Simulation summary

Formula  Space group  System  Functional  Result
cubic Ta-Al compound Ta3Al  Pm-3n  cell parameters taken from W3Al  PBEsol  density of states within about 0.2 eV of the Fermi energy 1.182 states/eV per atom
cubic Mn-Zr-Al compound MnZr2Al  Fm-3m  -  rSCAN  density of states within about 0.2 eV of the Fermi energy 0.792 states/eV per atom; avg. Fermi velocity v_F 2.156 10⁵ m/s; spin polarization near the Fermi level -18.38 %; largest atomic spin magnetic moment 3.842 μ_B
rhombohedral Rh-Co-Ni compound RhCo4Ni2  R3m  under biaxial strain of +3% in the (0001) plane  PBE  density of states within about 0.2 eV of the Fermi energy 1.310 states/eV per atom; spin polarization near the Fermi level -67.56 %; largest atomic spin magnetic moment 1.902 μ_B; total energy per atom referenced to zero strain 26.69 meV/atom; half-trace of the in-plane stress tensor (compression negative) 11.36 GPa
rhombohedral platinum palladium silicide (PtPdSi4)  R-3m  -  PBE  density of states within about 0.2 eV of the Fermi energy 0.460 states/eV per atom